When AgSeCN [R3m] is calculated with HSE06, the calculated smallest direct gap is 3.26 eV and the bandgap calculated with spin–orbit coupling (SOC) is 2.86 eV.
When rhombohedral CeSrN$_{2}$ [R$\bar{3}$m, rhombohedral] is calculated with r2SCAN+rVV10 (remark: no self-trapped carrier was found), the stabilisation energy of the self-trapped hole relative to the delocalised hole is 0.00 eV.
When an orthorhombic Ni$_{3}$Zr$_{2}$(110) slab [Fdd2, orthorhombic] (treated as non-magnetic) is calculated with r2SCAN, the vacuum work function is 3.1 eV.
When tetragonal TlPd$_{5}$As [P4/mmm, tetragonal] is calculated with r2SCAN, the bulk modulus B$_{0}$ is 152 GPa.